Calculated properties

1. MgZn2Te3 [Imm2], ε_biax = +2% in the (001) plane: r²SCAN volume 30.8 Å³ per atom